First-principles data

- Sr4AlIn3 [Pm]: PET-OMat-S (machine-learned potential) (remark: doubtful: the cell and its end members may not have kept one structure) ΔH_mix relative to SrAl (R3̄m) and SrIn (R3̄m) 27.79 meV atom⁻¹